DFT results

Crystal  Space group  System  Theory  Remark  Heat of formation [eV/atom]
ZnPr2Si  P4/mmm, No. 123  -  DFT (PBEsol)  -  -0.42
Al3GaN3Sb  Cm, No. 8  -  DFT (r2SCAN)  -  -0.68
LaMn2Si2N  Cmmm  -  DFT (PBEsol)  -  -0.70
Pd8Zr  I4/mmm, No. 139  -  r2SCAN+rVV10  -  -0.45
MgPbSeTe  P4mm, No. 99  -  rSCAN  doubtful: it includes the strain energy of another functional's geometry  -0.77
CsMgF3  Pm-3m  started as Pm-3m  r2SCAN+D3(BJ)-ATM  -  -3.49
Ni3Ca2  P-3m1, No. 164  -  hybrid DFT (HSE06)  -  -0.03
AlIn5N3Sb3  P3m1, No. 156  -  MS-B86bl  doubtful: it includes the strain energy of another functional's geometry  0.24